HSE06 predicts that Nb$_{4}$Ru$_{5}$Ag (space group #12) has a density of electronic states g(E) within roughly 0.2 eV on either side of the Fermi level of 0.391 states/eV per atom.